{"formula": "junction between HgₓMg₁₋ₓSe (x = 0.3125) and InAs₁₋ₓPₓ (x = 0.375) grown on InP(110)", "xc": "HSE06+SOC", "remark": "this method failed a lab check: barrier for electrons", "CBO (second layer relative to the first layer) [eV]": -0.172}
{"formula": "junction between InₓGa₁₋ₓAs (x = 0.8125) and In₀.₀₆₂₅Al₀.₅₆₂₅Ga₀.₃₇₅Sb grown on InAs(001)", "xc": "HSE06+SOC", "CBO (second layer relative to the first layer) [eV]": 1.316, "VBO (first layer relative to the second layer) [eV]": -0.371, "computed energy gap of the first layer [eV]": 0.262, "computed energy gap of the second layer [eV]": 1.207}
{"formula": "Zn0.75Mg0.25Se/ZnS0.5625Te0.4375 on GaAs(001)", "xc": "HSE06+SOC", "CBO (second layer relative to the first layer) [eV]": 0.300, "VBO (first layer relative to the second layer) [eV]": -0.644, "computed energy gap of the first layer [eV]": 2.543, "computed energy gap of the second layer [eV]": 2.200}
{"formula": "junction between HgₓZn₁₋ₓSe (x = 0.125) and zinc selenide grown on GaAs(001)", "xc": "HSE06+SOC", "CBO (second layer relative to the first layer) [eV]": 0.317, "VBO (first layer relative to the second layer) [eV]": 0.154, "computed energy gap of the first layer [eV]": 1.847, "computed energy gap of the second layer [eV]": 2.318}
{"formula": "junction between In₀.₈₇₅Al₀.₁₂₅As₀.₀₆₂₅P₀.₉₃₇₅ and indium phosphide grown on InP(001)", "xc": "HSE06+SOC", "CBO (second layer relative to the first layer) [eV]": -0.136, "VBO (first layer relative to the second layer) [eV]": 0.006, "computed energy gap of the first layer [eV]": 1.514, "computed energy gap of the second layer [eV]": 1.384}
{"formula": "Cd0.125Zn0.875O/Mg0.25Zn0.75O on GaN(10−10)", "xc": "HSE06+SOC", "CBO (second layer relative to the first layer) [eV]": 0.588, "computed energy gap of the first layer [eV]": 2.134, "computed energy gap of the second layer [eV]": 3.029}
{"formula": "junction between gallium nitride and InₓGa₁₋ₓN (x = 0.125) grown on ZnO(10−10)", "xc": "HSE06+SOC", "CBO (second layer relative to the first layer) [eV]": -0.275, "computed energy gap of the first layer [eV]": 3.047, "computed energy gap of the second layer [eV]": 2.746}
{"formula": "junction between HgₓCd₁₋ₓSe (x = 0.4375) and HgₓMg₁₋ₓSe (x = 0.25) grown on GaSb(001)", "xc": "HSE06+SOC", "CBO (second layer relative to the first layer) [eV]": 0.950, "VBO (first layer relative to the second layer) [eV]": 0.535, "computed energy gap of the first layer [eV]": 0.608, "computed energy gap of the second layer [eV]": 2.094}
{"formula": "In0.125Al0.875N/AlN on In0.125Al0.875N(0001)", "xc": "HSE06+SOC", "CBO (second layer relative to the first layer) [eV]": 0.784, "computed energy gap of the first layer [eV]": 4.397, "computed energy gap of the second layer [eV]": 5.252}
{"formula": "In0.75Ga0.25As/InAs0.0625P0.9375 on InP(001)", "xc": "HSE06+SOC", "CBO (second layer relative to the first layer) [eV]": 0.400, "VBO (first layer relative to the second layer) [eV]": 0.461, "computed energy gap of the first layer [eV]": 0.448, "computed energy gap of the second layer [eV]": 1.309}
{"formula": "junction between BaₓSr₁₋ₓGeO₃ (x = 0.5) and PbZrₓGe₁₋ₓO₃ (x = 0.5) grown on SrTiO₃(001)", "xc": "a dielectric-dependent hybrid+SOC", "remark": "this method failed a lab check: barrier for electrons", "CBO (second layer relative to the first layer) [eV]": 2.575}
{"formula": "junction between In₀.₄₃₇₅Ga₀.₅₆₂₅As₀.₃₇₅Sb₀.₆₂₅ and InₓAl₁₋ₓAs (x = 0.8125) grown on GaSb(001)", "xc": "HSE06+SOC", "CBO (second layer relative to the first layer) [eV]": -0.207, "VBO (first layer relative to the second layer) [eV]": 0.474, "computed energy gap of the first layer [eV]": 0.280, "computed energy gap of the second layer [eV]": 0.548}
{"formula": "In0.4375Al0.375Ga0.1875As0.875Sb0.125/GaSb on GaSb(110)", "xc": "HSE06+SOC", "CBO (second layer relative to the first layer) [eV]": 0.667, "VBO (first layer relative to the second layer) [eV]": -0.534, "computed energy gap of the first layer [eV]": 0.461, "computed energy gap of the second layer [eV]": 0.593}
{"formula": "junction between InₓGa₁₋ₓSb (x = 0.0625) and indium arsenide grown on GaSb(110)", "xc": "HSE06+SOC", "CBO (second layer relative to the first layer) [eV]": -0.882, "VBO (first layer relative to the second layer) [eV]": 0.626, "computed energy gap of the first layer [eV]": 0.510, "computed energy gap of the second layer [eV]": 0.253}
{"formula": "junction between InₓGa₁₋ₓSb (x = 0.4375) and In₀.₇₅Ga₀.₂₅As₀.₂₅Sb₀.₇₅ grown on In₀.₄₃₇₅Ga₀.₅₆₂₅Sb(001)", "xc": "HSE06+SOC", "CBO (second layer relative to the first layer) [eV]": -0.223, "VBO (first layer relative to the second layer) [eV]": 0.064, "computed energy gap of the first layer [eV]": 0.236, "computed energy gap of the second layer [eV]": 0.078}
{"formula": "β-Ga2O3/β-Al1.5Ga0.5O3 on β-Al0.5Ga1.5O3(−201)", "xc": "a dielectric-dependent hybrid+SOC", "CBO (second layer relative to the first layer) [eV]": 1.236, "computed energy gap of the first layer [eV]": 5.163, "computed energy gap of the second layer [eV]": 6.791}